r²SCAN predicts that ReW in Pm-3m (remark: doubtful) has a mean Fermi velocity of 6.435 10⁵ m/s.